First-principles data

Task: estimate the HSE12s result for WGe2 [I4/mmm].
Answer: volume 15 Å³/atom